First-principles data

At the HSE06 on r²SCAN+rVV10 geometries level, rock-salt AlN doped with 25 at.% Sc (cation basis) (zero external stress, random alloy modelled by one Al36Sc12N48 SQS) (remark: the same calculation in r2SCAN+rVV10 missed its lab check) shows an E − Ewz of 160.3 meV per formula unit.
At the r²SCAN+rVV10 level, rock salt AlN with Lu on 41.7% of the cation sites (stress-free, one quasi-random Al28Lu20N48 cell) (remark: this method missed its lab check) shows an E − Ewz of 193.5 meV per formula unit.
At the r²SCAN+rVV10 level, halite-structured Al0.67Sc0.33N with a cation-site Ca occupancy of 4.17% and an anion-site O occupancy of 4.17% (zero external stress, random alloy modelled by one Al30Sc16Ca2N46O2 SQS) (remark: this method missed its lab check) shows an E − Ewz of 131.0 meV per formula unit.
At the r2SCAN level, cubic zinc-blende Al0.75Sc0.25N with Zr substituted on 18.8% of the cation sites and 6.25% of the cation sites left vacant for charge compensation (zero external stress, random alloy modelled by one Al24Sc12Zr9N48 SQS) (remark: not checked against measurements) shows an E − Ewz of 149.6 meV per formula unit.
At the HSE06 on r²SCAN+rVV10 geometries level, B3-type AlN with Er at 4.17% cation-site occupancy (zero external stress, random alloy modelled by one Al46Er2N48 SQS) (remark: not checked against measurements) shows an E − Ewz of 59.4 meV per formula unit.
At the HSE06 on r²SCAN+rVV10 geometries level, B3-type GaN with Sc at 33.3% cation-site occupancy (zero external stress, random alloy modelled by one Ga32Sc16N48 SQS) (remark: not checked against measurements) shows an E − Ewz of 35.8 meV per formula unit.
At the r²SCAN+rVV10 level, zinc blende ZnO with uncompensated vacancies on 6.25% of the O sites (Zn48O45 periodic cell, no epitaxial constraint, relaxed lattice) (remark: not checked against measurements) shows an E − Ewz of 16.9 meV per formula unit.
At the r2SCAN level, rock-salt GaN doped with 16.7 at.% Er (cation basis) (zero external stress, random alloy modelled by one Ga40Er8N48 SQS) (remark: the same calculation in r2SCAN+rVV10 missed its lab check) shows an E − Ewz of 677.2 meV per formula unit.